Calculations on Mn3Si2Se6 (P-31c, trigonal) with r2SCAN meta-GGA yield a B0 of 47 GPa.
Calculations on Ca2ZnAl3 (Cm, monoclinic) with r2SCAN meta-GGA yield a B0 of 54 GPa.
Calculations on CaV4O8 (Cm, monoclinic) with r2SCAN+U yield a B0 of 65 GPa.
Calculations on Rb2UO2S2 (C2/m, monoclinic) with r2SCAN+rVV10 yield a B0 of 33 GPa.
Calculations on RbAg(NO3)2 (P21/c, monoclinic) with r2SCAN meta-GGA yield a B0 of 25 GPa.
With r2SCAN meta-GGA, we obtain for Ca2Ru2Rh3B4 (Fmmm, orthorhombic) a B0 of 163 GPa.
Calculations on ScRh3Al2 (P-3m1, trigonal) with r2SCAN meta-GGA yield a B0 of 189 GPa.
Calculations on La2FeAgC (P4/mmm, tetragonal) with r2SCAN meta-GGA yield a B0 of 79 GPa.
With r2SCAN meta-GGA, we obtain for Sc4CTe2S (P2/m, monoclinic) a B0 of 91 GPa.
With r2SCAN+rVV10, we obtain for Tl2BiP2S7 (C2/c, monoclinic) a B0 of 22 GPa.
With r2SCAN meta-GGA, we obtain for ZrNiGe2 (P4/nmm) a B0 of 132 GPa.
With r2SCAN meta-GGA, we obtain for BaCu3 (R-3m, rhombohedral) a B0 of 57 GPa.
Calculations on CuC2NH2Br (P-1, triclinic) with r2SCAN+rVV10 yield a B0 of 20 GPa.
Calculations on ZrTa2Ru (Immm, orthorhombic) with r2SCAN meta-GGA yield a B0 of 196 GPa.
With r2SCAN meta-GGA, we obtain for SrNi4Sb12 (Im-3) a B0 of 77 GPa.
With r2SCAN+rVV10, we obtain for RbCu2TaTe4 (Ama2, orthorhombic) a B0 of 24 GPa.